Calculated properties

When the reaction Ru(cymene)(chd)* → Ru(cyclo[C(C(CH3)2)CHCHC(CH3)CHCH])(chd)* + H* on Ru(0001) precovered with 10.1 H per nm² (1.59 nm² cell, chd: 1,3-cyclohexadiene, cymene: p-cymene) is calculated with rev-vdW-DF2 (remark: the search may have missed a lower arrangement of the layer), the breaking C-H bond distance at the TS is 1.52 Å, the absolute value of the transition-state imaginary frequency, frozen slab is 824 cm⁻¹, the net QTAIM charge on the adsorbate in the transition state is -0.14 e and the zero-point energy correction to the forward activation energy is -0.14 eV.